First-principles data

r2SCAN+rVV10 run on CuS2O8 in C2/m finished: effective mass of electrons = 25.00 m₀
HSE run on Sr2ZnF6 in Cmce finished: calculated lowest direct bandgap = 7.30 eV, calculated fundamental gap including spin–orbit effects = 7.25 eV
r²SCAN run on InAgY in P63/mmc finished: worst-axis resistivity scaling figure of merit ρ0 × λ = 18.2 ×10⁻¹⁶ Ω m²
r²SCAN run on Zn2Sr3Ba in P4mm finished: shear modulus = 12.1 GPa, modulus of elasticity = 29.7 GPa, ν = 0.23, theoretical density = 3.78 g cm⁻³, bulk modulus under hydrostatic loading = 18.2 GPa, universal elastic anisotropy (AU) = 0.16
r²SCAN run on Ti8Bi2Sb in C2/m finished: Ti 3d partial density of states at the Fermi level per eV per Ti atom = 0.53, Bi 6s partial density of states at the Fermi level per eV per Bi atom = 0.015, Bi 6p partial density of states at the Fermi level per eV per Bi atom = 0.072, Sb 5s partial density of states at the Fermi level per eV per Sb atom = 0.010, Sb 5p partial density of states at the Fermi level per eV per Sb atom = 0.056
r²SCAN run on ZnCuPtRh in F-43m finished: L* = 80, color coordinate a* = 1, b* value = 1, metric chroma C*ab = 2
r²SCAN run on RhTiGe in Ima2 finished: theoretical density = 8.28 g cm⁻³
r²SCAN run on RbLiOs2O8 in C2/m finished: energy separation to the next valence band of the same spin = 0.00 eV
r²SCAN run on Sn4CoMn in I4/m finished: local magnetic moment on Co = 1.06 μB
r²SCAN run on CaIrPdSi2 in I-4m2 finished: unscreened Drude plasma energy = 4.39 eV, minimum unscreened ħω_p over polarizations = 4.15 eV, lowest volume plasmon energy Ep = 16.98 eV, −ε1/ε2 at 633 nm = 0.53, solar absorptance of an opaque sample = 41 %, daylight transmittance of a 10 nm film = 38 %
r2SCAN+rVV10 run on scandium iodate (Sc(IO3)3) in R-3 finished: average Bader charge of Sc = 2.19 e, average Bader charge of I = 2.74 e, average Bader charge of O = -1.16 e
r²SCAN run on ZnRhRuTi in P4mm finished: mean Ti Bader volume = 8.9 Å³, mean Ru Bader volume = 17.7 Å³, mean Rh Bader volume = 17.8 Å³, mean Zn Bader volume = 11.1 Å³